Simulation summary

A neutral yttrium-on-rhodium antisite (YRh) (site 1 of 3) in Rh5 Ru1 Y6 (space group Cmmm, No. 65) (36-atom supercell) was studied in r²SCAN, where its density of states N(E) averaged over approximately E_F ± 0.4 eV equals 0.431 states/eV per atom.